Q: What does r2SCAN on r2SCAN+rVV10 geometries give for Fe in place of Ga at the 180° domain wall on (10-10) in wurtzite GaN (the zigzag inversion boundary IDB*, charge 0, one defect per 99 Å² of wall, wall moving held flat) (remark: not checked against measurements)?
A: The domain-wall step barrier through the defect, easier direction is 3.223 eV, the energy barrier for the domain wall to step through the defect in the harder direction is 3.287 eV, the overall energy barrier for the domain wall to pass the defect, easier direction is 3.490 eV, the Ea for domain-wall motion past the defect (overall, hard direction) is 3.494 eV and the energy barrier for moving the defect-free domain wall over the same wall area is 3.418 eV.

Q: What does PBEsol on r2SCAN+rVV10 geometries give for C_O at the 180° domain wall on (010) in polar orthorhombic Hf₀.₅Zr₀.₅O₂ (space group Pca2_1) (tetragonal distortion in antiphase across a Pbca-like boundary, polar layers not offset, cation planes alternating along the c axis, net charge -2, defect at nonpolar parent coordinates (0.25, 0.75, 0.25), O site of coordination number 3, 53 Å² of boundary per defect, boundary motion with O traversing the cation plane) (remark: not checked against measurements; uncorrected for its images' field, which can attract the wall)?
A: The domain-wall step barrier through the defect, easier direction is 0.681 eV, the energy barrier for the domain wall to step through the defect in the harder direction is 0.719 eV, the overall energy barrier for the domain wall to pass the defect, easier direction is 0.867 eV and the Ea for domain-wall motion past the defect (overall, hard direction) is 0.874 eV.

Task: estimate the r2SCAN+rVV10 result for Si replacing Al at the 180° (10-10) DW in wurtzite-phase AlN (zigzag inversion domain wall IDB*, defect charge +1, one defect in every 185 Å² of wall plane, wall held planar throughout its motion) (remark: not checked against measurements; uncorrected for its images' field, which can attract the wall).
Answer: domain-wall step barrier through the defect, easier direction 6.087 eV, energy barrier for the domain wall to step through the defect in the harder direction 6.227 eV, overall energy barrier for the domain wall to pass the defect, easier direction 6.131 eV and Ea for domain-wall motion past the defect (overall, hard direction) 6.227 eV

Task: estimate the r2SCAN on r2SCAN+rVV10 geometries result for substitutional Al on the Hf site with a paired O vacancy at the 180° domain boundary on the (010) plane in polar Pca2₁ HfO₂ (opposite sign of tetragonal distortion in the two domains, no polar-layer offset, local Pbca structure, defect of charge +1 at fractional coordinates (0, 0, 0) and (0.25, -0.25, 0.25) of the paraelectric parent, 3-coordinated oxygen site, wall area 53 Å² per defect, oxygen crosses the cation plane as the wall moves) (remark: not checked against measurements; uncorrected for its images' field, which can attract the wall).
Answer: domain-wall step barrier through the defect, easier direction 0.994 eV, energy barrier for the domain wall to step through the defect in the harder direction 1.098 eV, overall energy barrier for the domain wall to pass the defect, easier direction 1.158 eV and Ea for domain-wall motion past the defect (overall, hard direction) 1.159 eV

Task: estimate the r2SCAN+rVV10 result for N in place of O at the 180° domain wall on (010) in polar orthorhombic (Pca21) HfO2 (with the tetragonal pattern reversed and the polar layers in register, which is locally Pbca, charge -1, defect at (0.25, 0.75, 0.25) of the non-polar parent's cell, 3-fold O site, one defect per 53 Å² of wall, wall moving with oxygen crossing the cation plane) (remark: not checked against measurements; uncorrected for its images' field, which can attract the wall).
Answer: domain-wall step barrier through the defect, easier direction 0.817 eV, energy barrier for the domain wall to step through the defect in the harder direction 0.862 eV, overall energy barrier for the domain wall to pass the defect, easier direction 0.876 eV and Ea for domain-wall motion past the defect (overall, hard direction) 0.908 eV

Q: What does HSE06 on r2SCAN+rVV10 geometries give for an O vacancy at the 180° domain wall on (010) in polar orthorhombic (Pca2₁) HfO₂ (with the tetragonal pattern reversed and the polar layers in register, which is locally Pbca, charge +2, defect at (0.25, 0.25, 0.25) of the non-polar parent's cell, 4-fold O site, one defect per 53 Å² of wall, wall moving with oxygen staying in its cation tetrahedron) (remark: not checked against measurements; a lower path may be missing; a lower form on the path isn't counted; a well on the path isn't counted; uncorrected for its images' field, which can attract the wall)?
A: The domain-wall step barrier through the defect, easier direction is 1.269 eV and the energy barrier for the domain wall to step through the defect in the harder direction is 1.313 eV.

Task: estimate the r2SCAN on r2SCAN+rVV10 geometries result for O replacing N at the 180° (21-30) DW in wurtzite-phase AlN (an IDB* broken by a kink at every 2.5 cells, which steps forward by shifting these kinks along, carrying one defect of charge +1 on every 123 Å² of wall) (remark: not checked against measurements; uncorrected for its images' field, which can attract the wall).
Answer: domain-wall step barrier through the defect, easier direction 1.125 eV, energy barrier for the domain wall to step through the defect in the harder direction 1.128 eV, overall energy barrier for the domain wall to pass the defect, easier direction 1.661 eV and Ea for domain-wall motion past the defect (overall, hard direction) 1.677 eV

Task: estimate the HSE06 on r2SCAN+rVV10 geometries result for C replacing N at the 180° (21-30) DW in wurtzite-phase AlN (IDB* wall with kinks 2½ cells apart that move as it steps, under +4% biaxial strain transverse to the polar axis, one defect of charge -1 per 83 Å² of wall) (remark: not checked against measurements; uncorrected for its images' field, which can attract the wall).
Answer: domain-wall step barrier through the defect, easier direction 0.499 eV, energy barrier for the domain wall to step through the defect in the harder direction 0.501 eV, overall energy barrier for the domain wall to pass the defect, easier direction 0.712 eV and Ea for domain-wall motion past the defect (overall, hard direction) 0.723 eV

Q: What does r2SCAN on r2SCAN+rVV10 geometries give for a vacancy of O at the 180° domain wall on (100) in tetragonal BaTiO3 (with a and b clamped to SrTiO3, charge +2, defect at (0.5, 0, 0.5) of the non-polar parent's cell, one defect per 65 Å² of wall, wall moving held flat) (remark: not checked against measurements; uncorrected for its images' field, which can attract the wall)?
A: The domain-wall step barrier through the defect, easier direction is 0.301 eV, the energy barrier for the domain wall to step through the defect in the harder direction is 0.301 eV, the overall energy barrier for the domain wall to pass the defect, easier direction is 0.314 eV and the Ea for domain-wall motion past the defect (overall, hard direction) is 0.315 eV.

Q: What does r2SCAN+rVV10 give for wurtzite AlN, 180° DW, (21-30) wall plane, V_N at the wall (an IDB* broken by a kink at every 2.5 cells, which steps forward by shifting these kinks along, carrying one defect of charge +3 on every 123 Å² of wall) (remark: not checked against measurements; uncorrected for its images' field, which can attract the wall)?
A: The domain-wall step barrier through the defect, easier direction is 0.272 eV, the energy barrier for the domain wall to step through the defect in the harder direction is 0.273 eV, the overall energy barrier for the domain wall to pass the defect, easier direction is 2.039 eV and the Ea for domain-wall motion past the defect (overall, hard direction) is 2.421 eV.

Q: What does r2SCAN on r2SCAN+rVV10 geometries give for Sc replacing Al at the 180° (21-30) DW in wurtzite-phase AlN (IDB* wall with kinks 2½ cells apart that move as it steps, under -2% biaxial strain transverse to the polar axis, one defect of charge 0 per 81 Å² of wall) (remark: not checked against measurements)?
A: The domain-wall step barrier through the defect, easier direction is 1.081 eV, the energy barrier for the domain wall to step through the defect in the harder direction is 1.096 eV, the overall energy barrier for the domain wall to pass the defect, easier direction is 1.361 eV, the Ea for domain-wall motion past the defect (overall, hard direction) is 1.380 eV and the energy barrier for moving the defect-free domain wall over the same wall area is 1.248 eV.

Task: estimate the r2SCAN on r2SCAN+rVV10 geometries result for a proton bound to O at the 180° domain wall on (100) in tetragonal BaTiO3 (coherently strained on SrTiO₃, defect in the +1 charge state at (0.5, 0.5, 0) of the non-polar reference cell, areal defect density on the wall 1/65 Å⁻², flat-wall migration) (remark: not checked against measurements; uncorrected for its images' field, which can attract the wall).
Answer: domain-wall step barrier through the defect, easier direction 0.165 eV, energy barrier for the domain wall to step through the defect in the harder direction 0.171 eV, overall energy barrier for the domain wall to pass the defect, easier direction 0.342 eV and Ea for domain-wall motion past the defect (overall, hard direction) 0.342 eV

Q: What does PBEsol on r2SCAN+rVV10 geometries give for an Mg_Ga–O_N complex at the 180° domain wall lying in the (10-10) plane of wurtzite GaN (IDB* zigzag wall, q = 0, defect sites (0.333, 0.667, 0) and (0.333, 0.667, -0.5) in the paraelectric reference cell, 99 Å² of wall per defect, wall kept planar as it moves) (remark: not checked against measurements)?
A: The domain-wall step barrier through the defect, easier direction is 3.106 eV, the energy barrier for the domain wall to step through the defect in the harder direction is 3.135 eV, the overall energy barrier for the domain wall to pass the defect, easier direction is 3.377 eV, the Ea for domain-wall motion past the defect (overall, hard direction) is 3.756 eV and the energy barrier for moving the defect-free domain wall over the same wall area is 3.305 eV.

Task: estimate the HSE06 on r2SCAN+rVV10 geometries result for Gd_Hf at the 180° domain wall on (010) in polar orthorhombic HfO₂ (space group Pca2_1) (no sign change of the tetragonal X2⁻ mode, polar layers in register, net charge -1, defect at fractional position (0, 0, 0) of the nonpolar parent, wall area 53 Å² per defect, wall migration by the shift-inside path (O stays in its cation tetrahedron)) (remark: not checked against measurements; uncorrected for its images' field, which can attract the wall).
Answer: domain-wall step barrier through the defect, easier direction 0.027 eV, energy barrier for the domain wall to step through the defect in the harder direction 0.228 eV, overall energy barrier for the domain wall to pass the defect, easier direction 0.399 eV and Ea for domain-wall motion past the defect (overall, hard direction) 0.447 eV

Task: estimate the LDA on r2SCAN+rVV10 geometries result for Hf replacing Al at the 180° (21-30) DW in wurtzite-phase AlN (IDB* wall with kinks 2½ cells apart that move as it steps, under +2% biaxial strain transverse to the polar axis, one defect of charge +1 per 82 Å² of wall) (remark: not checked against measurements; uncorrected for its images' field, which can attract the wall).
Answer: domain-wall step barrier through the defect, easier direction 0.537 eV, energy barrier for the domain wall to step through the defect in the harder direction 0.543 eV, overall energy barrier for the domain wall to pass the defect, easier direction 0.900 eV and Ea for domain-wall motion past the defect (overall, hard direction) 0.915 eV

Q: What does r2SCAN on r2SCAN+rVV10 geometries give for Al in place of Hf paired with a vacancy of O at the 180° domain wall on (010) in polar orthorhombic (Pca21) Hf0.5Zr0.5O2 (with the tetragonal pattern reversed and the polar layers in register, which is locally Pbca, cations ordered in planes that alternate along c, charge +1, defect at (0, 0, 0) and (-0.25, -0.25, 0.25) of the non-polar parent's cell, 3-fold O site, one defect per 53 Å² of wall, wall moving with oxygen crossing the cation plane) (remark: not checked against measurements; uncorrected for its images' field, which can attract the wall)?
A: The domain-wall step barrier through the defect, easier direction is 0.487 eV, the energy barrier for the domain wall to step through the defect in the harder direction is 0.496 eV, the overall energy barrier for the domain wall to pass the defect, easier direction is 1.044 eV and the Ea for domain-wall motion past the defect (overall, hard direction) is 1.083 eV.

Task: estimate the r2SCAN+rVV10 result for Lu replacing Al at the 180° (11-20) DW in wurtzite-phase AlN (armchair inversion domain boundary, supercell charge 0, wall cross-section 107 Å² per defect, wall advancing without bending) (remark: not checked against measurements).
Answer: domain-wall step barrier through the defect, easier direction 1.862 eV, energy barrier for the domain wall to step through the defect in the harder direction 1.862 eV, overall energy barrier for the domain wall to pass the defect, easier direction 2.138 eV, Ea for domain-wall motion past the defect (overall, hard direction) 2.138 eV and energy barrier for moving the defect-free domain wall over the same wall area 2.042 eV

Q: What does r2SCAN+rVV10 give for Mg replacing Al at the 180° (10-10) DW in wurtzite-phase AlN (zigzag inversion domain wall IDB*, defect charge -1, one defect in every 185 Å² of wall plane, wall held planar throughout its motion) (remark: not checked against measurements; uncorrected for its images' field, which can attract the wall)?
A: The domain-wall step barrier through the defect, easier direction is 5.676 eV, the energy barrier for the domain wall to step through the defect in the harder direction is 5.880 eV, the overall energy barrier for the domain wall to pass the defect, easier direction is 6.118 eV and the Ea for domain-wall motion past the defect (overall, hard direction) is 6.118 eV.

Task: estimate the HSE06 on r2SCAN+rVV10 geometries result for Ga replacing Zn at the 180° (21-30) DW in wurtzite-phase ZnO (an IDB* broken by a kink at every 2.5 cells, which steps forward by shifting these kinks along, carrying one defect of charge +1 on every 89 Å² of wall) (remark: not checked against measurements; uncorrected for its images' field, which can attract the wall).
Answer: domain-wall step barrier through the defect, easier direction 0.566 eV, energy barrier for the domain wall to step through the defect in the harder direction 0.567 eV, overall energy barrier for the domain wall to pass the defect, easier direction 0.573 eV and Ea for domain-wall motion past the defect (overall, hard direction) 0.634 eV

Q: What does LDA on r2SCAN+rVV10 geometries give for Mg_Zr at the 180° domain wall on (010) in polar orthorhombic ZrO₂ (space group Pca2_1) (Pbca-type wall (tetragonal X2⁻ mode changes sign, polar layers in register), net charge -2, defect at fractional position (0, 0, 0) of the nonpolar parent, wall area 54 Å² per defect, wall migration by the shift-across path (O crosses the cation plane)) (remark: not checked against measurements; uncorrected for its images' field, which can attract the wall)?
A: The domain-wall step barrier through the defect, easier direction is 0.738 eV, the energy barrier for the domain wall to step through the defect in the harder direction is 0.789 eV, the overall energy barrier for the domain wall to pass the defect, easier direction is 0.770 eV and the Ea for domain-wall motion past the defect (overall, hard direction) is 0.799 eV.

Q: What does PBEsol on r2SCAN+rVV10 geometries give for Zr in place of Hf at the 180° domain wall on (100) in polar orthorhombic (Pca21) HfO2 (with the tetragonal pattern kept and the polar layers in register, charge 0, defect at (0, 0, 0) of the non-polar parent's cell, one defect per 51 Å² of wall, wall moving with oxygen staying in its cation tetrahedron) (remark: not checked against measurements; the fixed cell favours places midway through a step; depends on the cell's width)?
A: The domain-wall step barrier through the defect, easier direction is 0.270 eV, the energy barrier for the domain wall to step through the defect in the harder direction is 0.270 eV, the overall energy barrier for the domain wall to pass the defect, easier direction is 0.326 eV and the Ea for domain-wall motion past the defect (overall, hard direction) is 0.327 eV.

Task: estimate the r2SCAN on r2SCAN+rVV10 geometries result for La in place of Hf at the 180° domain wall on (100) in polar orthorhombic (Pca21) Hf0.5Zr0.5O2 (with the tetragonal pattern kept and the polar layers in register, cations ordered in planes that alternate along c, charge -1, defect at (0, 0, 0) of the non-polar parent's cell, one defect per 51 Å² of wall, wall moving with oxygen staying in its cation tetrahedron) (remark: not checked against measurements; the fixed cell favours places midway through a step; depends on the cell's width; uncorrected for its images' field, which can attract the wall).
Answer: domain-wall step barrier through the defect, easier direction 0.000 eV, energy barrier for the domain wall to step through the defect in the harder direction 0.000 eV, overall energy barrier for the domain wall to pass the defect, easier direction 0.394 eV and Ea for domain-wall motion past the defect (overall, hard direction) 0.395 eV

Q: What does PBEsol on r2SCAN+rVV10 geometries give for Li-site Nd at the (11-20) 180° domain boundary in R3c LiNbO₃ (Y wall, q = +2, defect at rhombohedral fractional coordinates (0.25, 0.25, 0.25) of the non-polar parent, wall area per defect 82 Å²) (remark: not checked against measurements; uncorrected for its images' field, which can attract the wall)?
A: The domain-wall step barrier through the defect, easier direction is 0.017 eV, the energy barrier for the domain wall to step through the defect in the harder direction is 0.049 eV, the overall energy barrier for the domain wall to pass the defect, easier direction is 0.235 eV and the Ea for domain-wall motion past the defect (overall, hard direction) is 0.236 eV.

Q: What does PBEsol on r2SCAN+rVV10 geometries give for O-site F at the (11-20) 180° domain boundary in R3c LiNbO₃ (Y wall, q = +1, defect at rhombohedral fractional coordinates (0.625, 0.875, 0.25) of the non-polar parent, wall area per defect 82 Å²) (remark: not checked against measurements; uncorrected for its images' field, which can attract the wall)?
A: The domain-wall step barrier through the defect, easier direction is 0.092 eV, the energy barrier for the domain wall to step through the defect in the harder direction is 0.209 eV, the overall energy barrier for the domain wall to pass the defect, easier direction is 0.349 eV and the Ea for domain-wall motion past the defect (overall, hard direction) is 0.363 eV.

Q: What does r2SCAN on r2SCAN+rVV10 geometries give for wurtzite ZnO, 180° DW, (21-30) wall plane, V_Zn at the wall (an IDB* broken by a kink at every 2.5 cells, which steps forward by shifting these kinks along, carrying one defect of charge -2 on every 89 Å² of wall) (remark: not checked against measurements; uncorrected for its images' field, which can attract the wall)?
A: The domain-wall step barrier through the defect, easier direction is 0.152 eV, the energy barrier for the domain wall to step through the defect in the harder direction is 0.152 eV, the overall energy barrier for the domain wall to pass the defect, easier direction is 0.833 eV and the Ea for domain-wall motion past the defect (overall, hard direction) is 0.971 eV.

Q: What does HSE06 on r2SCAN+rVV10 geometries give for Ba substituting for Pb at the 180° domain wall on (100) in tetragonal PbTiO₃ (coherently strained on SrTiO₃, defect in the 0 charge state at (0, 0, 0) of the non-polar reference cell, areal defect density on the wall 1/65 Å⁻², flat-wall migration) (remark: not checked against measurements; may not be converged with the cell's length)?
A: The domain-wall step barrier through the defect, easier direction is 0.325 eV, the energy barrier for the domain wall to step through the defect in the harder direction is 0.475 eV, the overall energy barrier for the domain wall to pass the defect, easier direction is 0.586 eV, the Ea for domain-wall motion past the defect (overall, hard direction) is 0.588 eV and the energy barrier for moving the defect-free domain wall over the same wall area is 0.402 eV.

Q: What does r2SCAN on r2SCAN+rVV10 geometries give for La_Hf at the 180° domain wall on (100) in polar orthorhombic HfO₂ (space group Pca2_1) (with the tetragonal pattern reversed and the polar layers in register, charge -1, defect at (0, 0, 0) of the non-polar parent's cell, one defect per 51 Å² of wall, wall moving with oxygen crossing the cation plane) (remark: not checked against measurements; uncorrected for its images' field, which can attract the wall)?
A: The domain-wall step barrier through the defect, easier direction is 0.047 eV, the energy barrier for the domain wall to step through the defect in the harder direction is 0.342 eV, the overall energy barrier for the domain wall to pass the defect, easier direction is 0.534 eV and the Ea for domain-wall motion past the defect (overall, hard direction) is 0.587 eV.

Task: estimate the r2SCAN+rVV10 result for Na substituting for Ba at the 180° domain wall on (100) in tetragonal BaTiO₃ (coherently strained on SrTiO₃, defect in the -1 charge state at (0, 0, 0) of the non-polar reference cell, areal defect density on the wall 1/65 Å⁻², flat-wall migration) (remark: not checked against measurements; the defect partly reverses its neighbours; uncorrected for its images' field, which can attract the wall).
Answer: domain-wall step barrier through the defect, easier direction 0.326 eV, energy barrier for the domain wall to step through the defect in the harder direction 0.373 eV, overall energy barrier for the domain wall to pass the defect, easier direction 0.374 eV and Ea for domain-wall motion past the defect (overall, hard direction) 0.375 eV

Q: What does r2SCAN on r2SCAN+rVV10 geometries give for an O vacancy at the 180° domain wall on (010) in polar orthorhombic (Pca2₁) Hf₀.₅Zr₀.₅O₂ (X2^- mode keeps its sign across the DW, polar layers unshifted, [001] layered cation ordering, q = 0, O_4c site at (0.25, 0.25, 0.25) in the nonpolar reference cell, 1 defect/53 Å² of DW, DW motion by O shifts inside the cation tetrahedra) (remark: not checked against measurements)?
A: The domain-wall step barrier through the defect, easier direction is 0.110 eV, the energy barrier for the domain wall to step through the defect in the harder direction is 0.203 eV, the overall energy barrier for the domain wall to pass the defect, easier direction is 0.219 eV, the Ea for domain-wall motion past the defect (overall, hard direction) is 0.244 eV and the energy barrier for moving the defect-free domain wall over the same wall area is 0.158 eV.

Q: What does LDA on r2SCAN+rVV10 geometries give for Ge_Zr at the 180° domain wall on (010) in polar orthorhombic ZrO₂ (space group Pca2_1) (Pbca-type wall (tetragonal X2⁻ mode changes sign, polar layers in register), net charge 0, defect at fractional position (0, 0, 0) of the nonpolar parent, wall area 54 Å² per defect, wall migration by the shift-across path (O crosses the cation plane)) (remark: not checked against measurements)?
A: The domain-wall step barrier through the defect, easier direction is 0.491 eV, the energy barrier for the domain wall to step through the defect in the harder direction is 0.755 eV, the overall energy barrier for the domain wall to pass the defect, easier direction is 1.007 eV, the Ea for domain-wall motion past the defect (overall, hard direction) is 1.007 eV and the energy barrier for moving the defect-free domain wall over the same wall area is 0.690 eV.

Q: What does HSE06 on r2SCAN+rVV10 geometries give for Fe substituting for Ti at the 180° domain wall on (100) in tetragonal PbTiO₃ (coherently strained on SrTiO₃, defect in the -1 charge state at (0.5, 0.5, 0.5) of the non-polar reference cell, areal defect density on the wall 1/65 Å⁻², flat-wall migration) (remark: not checked against measurements; uncorrected for its images' field, which can attract the wall; may not be converged with the cell's length)?
A: The domain-wall step barrier through the defect, easier direction is 0.270 eV, the energy barrier for the domain wall to step through the defect in the harder direction is 0.272 eV, the overall energy barrier for the domain wall to pass the defect, easier direction is 0.479 eV and the Ea for domain-wall motion past the defect (overall, hard direction) is 0.481 eV.

Task: estimate the LDA on r2SCAN+rVV10 geometries result for an O–H⁺ bonded proton at the (100)-plane 180° domain wall in Pca2₁ orthorhombic Hf₀.₅Zr₀.₅O₂ (with the tetragonal pattern reversed and the polar layers in register, cations ordered in planes that alternate along c, charge +1, defect at (0.25, 0.75, 0.25) of the non-polar parent's cell, 3-fold O site, one defect per 51 Å² of wall, wall moving with oxygen crossing the cation plane) (remark: not checked against measurements; uncorrected for its images' field, which can attract the wall).
Answer: domain-wall step barrier through the defect, easier direction 0.023 eV, energy barrier for the domain wall to step through the defect in the harder direction 0.243 eV, overall energy barrier for the domain wall to pass the defect, easier direction 0.489 eV and Ea for domain-wall motion past the defect (overall, hard direction) 0.506 eV